First-principles data

SevenNet-0 (machine-learned potential) gives rhombohedral Ru5Al2 (space group R-3m, rhombohedral) a formation energy of -0.2 eV per atom.